Simulation summary

Task: estimate the r2SCAN+SOC result for the Ca4Ir (001) surface (I4_1/amd) (8.1 Å film).
Answer: density of states within about 0.4 eV of the Fermi energy 0.652 states/eV per atom

Task: estimate the DFT (LDA) result for substitutional As on the S site (As_S) (site 3 of 3) in TaMo3S6Se2 (P-6m2) (1 in 18).
Answer: density of states within about 0.4 eV of the Fermi energy 0.329 states/eV per atom

Q: What does TM give for substitutional Cd on the In site (Cd_In) (site 1 of 2) in Mg12AuIn3 (P4/mmm) (1 in 6) (remark: doubtful)?
A: The density of states within about 0.4 eV of the Fermi energy is 0.432 states/eV per atom.

Task: estimate the r2SCAN+SOC result for a neutral Cu-site vacancy (V_Cu) in MgPtCu4 (F-43m) (24-atom cell).
Answer: density of states within about 0.4 eV of the Fermi energy 0.352 states/eV per atom

Q: What does hybrid DFT (HSE06) give for VMo2 (I4/mmm)?
A: The density of states within about 0.4 eV of the Fermi energy is 0.433 states/eV per atom.

Task: estimate the DFT (PBEsol) result for substitutional Zr on the Sc site (Zr_Sc) in Sc2SbTe (R-3m) (1 in 14).
Answer: density of states within about 0.4 eV of the Fermi energy 0.522 states/eV per atom

Task: estimate the r2SCAN+D3(BJ)-ATM+SOC result for La2Pd3Ga4Sn (P-4m2).
Answer: density of states within about 0.4 eV of the Fermi energy 0.511 states/eV per atom

Task: estimate the hybrid DFT (HSE06) result for substitutional Cu on the Pd site (Cu_Pd) (site 5 of 7) in Pd13Ag3 (Amm2) (1 in 26).
Answer: density of states within about 0.4 eV of the Fermi energy 0.931 states/eV per atom

Task: estimate the hybrid DFT (HSE06) result for MoCrAs2P2 (Cm).
Answer: density of states within about 0.4 eV of the Fermi energy 0.149 states/eV per atom and enthalpy of mixing ΔH_mix from the Cm end members MoCrAs4 and MoCrP4 17.12 meV/atom

Task: estimate the DFT (PBEsol) result for HfZr5B3N2 (Cm).
Answer: density of states within about 0.4 eV of the Fermi energy 0.441 states/eV per atom and enthalpy of mixing ΔH_mix from the C2/m end members Zr6B3N2 and Hf6B3N2 -0.041 meV/atom

Task: estimate the DFT (PBEsol) result for ordered HfAl0.5Ga2.5 (Cmmm).
Answer: density of states within about 0.4 eV of the Fermi energy 0.307 states/eV per atom, highest Γ-point phonon frequency of the simulation cell 354.6 1/cm and enthalpy of mixing ΔH_mix from the I4/mmm end members HfGa3 and HfAl3 20.30 meV/atom

Q: What does TM give for a neutral La interstitial in Ca6LaTe8 (I4/mmm) (30-atom cell)?
A: The density of states within about 0.4 eV of the Fermi energy is 0.170 states/eV per atom.

Task: estimate the r2SCAN+SOC result for Ta substituting for Ti in ScTiNi4Al2 (P4/mmm) (1 in 4).
Answer: density of states within about 0.4 eV of the Fermi energy 0.636 states/eV per atom

Q: What does DFT (r2SCAN) give for the neutral N interstitial (N_i) in Zr2Rh3Si (R-3m) (24-atom cell)?
A: The density of states within about 0.4 eV of the Fermi energy is 0.526 states/eV per atom.

Task: estimate the MS0 result for Zr4InC2S (P-6m2).
Answer: density of states within about 0.4 eV of the Fermi energy 0.251 states/eV per atom

Q: What does DFT (PBEsol) give for Ni substituting for Co (site 6 of 7) in RhCo (P3m1) (4.76% Ni)?
A: The density of states within about 0.4 eV of the Fermi energy is 1.253 states/eV per atom, the DOS spin polarization near EF is -12.75 %, the total magnetic moment per cell is 39.75 μ_B and the largest on-site spin moment is 1.896 μ_B.

Task: estimate the AM05 result for Ti5Nb3N8 (P-1).
Answer: density of states within about 0.4 eV of the Fermi energy 0.449 states/eV per atom

Task: estimate the DFT (r2SCAN) result for Cr2Co3Ir3 (Fmmm) (remark: doubtful).
Answer: density of states within about 0.4 eV of the Fermi energy 0.793 states/eV per atom, DOS spin polarization near EF -53.24 %, Hill shear modulus 142.8 GPa, Hill Young's modulus EH 355.2 GPa, largest on-site spin moment 2.866 μ_B and polycrystalline Poisson's ratio ν (Hill average) 0.244

Q: What does rSCAN give for substitutional Al on the Pt site (Al_Pt) (site 2 of 2) in RhPt4Cu7 (P-3m1) (25% Al)?
A: The density of states within about 0.4 eV of the Fermi energy is 0.540 states/eV per atom.

Q: What does optB88-vdW give for a neutral Zr-site vacancy (V_Zr) (site 1 of 4) in Zr8C4O (P-4m2) (26-atom cell)?
A: The density of states within about 0.4 eV of the Fermi energy is 0.563 states/eV per atom.

Task: estimate the r2SCAN+SOC result for neutral Pt on the Ti site (Pt_Ti) (6-fold site) in Ti6PtGe2 (P-62m) (27-atom cell).
Answer: density of states within about 0.4 eV of the Fermi energy 0.875 states/eV per atom

Task: estimate the HISS result for TiNi3Si8 (R-3m).
Answer: density of states within about 0.4 eV of the Fermi energy 0.253 states/eV per atom

Task: estimate the hybrid DFT (HSE06) result for a neutral Si-site vacancy (V_Si) in Zr2MoSi2 (P4/mbm) (30-atom cell).
Answer: density of states within about 0.4 eV of the Fermi energy 0.347 states/eV per atom

Q: What does GAM give for substitutional Ir on the Co site (Ir_Co) in CaCoGa4 (P2_1/m) (1 in 4)?
A: The density of states within about 0.4 eV of the Fermi energy is 0.500 states/eV per atom.